compound & space group & system & functional & remark & result \\
\hline
ReSeTe & P3m1 & on the lattice of CrSeTe & r2SCAN+rVV10 & - & min. optical phonon freq. at Γ (imag. as negative) 110.6 1/cm \\
La3MoO6 & R-3 & - & r²SCAN & not the ground state; doubtful & harmonic mean of the directional hole effective masses 3.903 mₑ \\
La₂CaAl & No. 123 & - & WC & - & calculated E_gap 0.00 eV \\
ZnAlAsSe & No. 160 & -1% biaxial strain in the (0001) plane & r²SCAN & - & E(ε) − E(0) 2.294 meV/atom; avg. in-plane stress (+ = tension) -1.580 GPa \\